## Si22C22O33H66 supercell representing low-k OSG (SiCOH) with one terminal methyl per Si, reaction Si-CH3 + H2S → Si-SH + CH4 of one molecule with one Si-CH3 bond, site selected for a low-lying product state, Si–C distance 1.85 Å, first shell of 2 O and 2 C for the attacked Si, 3 H and 1 Si for the leaving C, Si–C–neighbor angles 111°, 111°, 112°
r2SCAN+rVV10 results
remark: this method missed its lab check on reaction energies; the glass is a bond-switching model
free energy change of the reaction at 25 °C with the by-product evolved as gas and every gaseous species at 1 bar: -0.68 eV
free energy change of the reaction at 400 °C with the by-product evolved as gas and every gaseous species at 1 bar: -0.61 eV
free energy change of the reaction at 900 °C with the by-product evolved as gas and every gaseous species at 1 bar: -0.50 eV

## single aluminum atom on the (100) face of niobium
PBEsol results
remark: the same calculation in r2SCAN+rVV10 missed its lab check on metal adatoms
ΔE_ads from the free atom (negative = exothermic): -4.541 eV

## m-zirconium oxide, C_{O}–Y_{Zr} center, -1 charge state, on the oxygen site with 4 zirconium neighbors between 2.15 and 2.27 Å
r2SCAN results
remark: such values missed their lab check, which had only other elements
initial-state shift in Zr 3d core-electron binding energy (ΔCEBE) from its perfect-crystal value, for a single atom 2.6 Å from the defect center: -1.07 eV
initial-state shift in Zr 3d core-electron binding energy (ΔCEBE) from its perfect-crystal value, for a single atom 2.7 Å from the defect center: -0.88 eV
initial-state shift in Zr 3d core-electron binding energy (ΔCEBE) from its perfect-crystal value, for a single atom 3.0 Å from the defect center: -0.37 eV

## hexagonal lanthanum(III) oxide (space group P-3m1, No. 164), Fe_{La}, M_tot = 6 μ_B at q = +3, M_tot = 7 μ_B at q = +2, metastable state at q = +3
DD-r2SCAN results
remark: the same atoms are lower as another defect; may be a broken-symmetry spin state; such values missed their lab check
Eem^vert (e⁻ capture, initial q = +3): 3.95 eV